Calculated properties

(01-12)-oriented GaGeO2 surface in R-3m, rhombohedral
functional: r2SCAN
work function: 4.5 eV